First-principles data

1. As1 At3 P2 Sr6 [C2/c]: HSEsol total energy minus that of the C2/m configuration in which 67% of pairs are unlike 0.000 meV/atom
2. Ag2 Bi2 Cu1 Fr3 [C2/m], C2/m-ordered, unlike-pair fraction 33%: HSE12 (remark: doubtful: it includes the strain energy of another functional's geometry) total energy minus that of the C2/m configuration in which 67% of pairs are unlike -1.318 meV/atom
3. HfSnPt2S8 [C2/m], C2/m order with 33% unlike pairs: HSE06 (remark: doubtful: it includes the strain energy of another functional's geometry) total energy minus that of the C2/m configuration in which 67% of pairs are unlike -27.98 meV/atom